Calculated properties

rev-vdW-DF2 predicts that trigonal PbSnGeBr6 (space group P312) has a formation energy of -0.98 eV/atom.
r2SCAN meta-GGA gives rhombohedral Al3CuNi (space group R3m) a formation energy of -0.23 eV/atom.
r²SCAN+SOC predicts that Sc2Ge2Se5 (space group Cm) (remark: doubtful: it includes the strain energy of another functional's geometry) has a formation energy of -1.12 eV/atom.
DFT-LDA gives orthorhombic ordered In0.25Al0.125Ga0.625Sb0.25As0.75 (space group Fmm2) (remark: doubtful: it includes the strain energy of another functional's geometry) a formation energy of -0.24 eV/atom.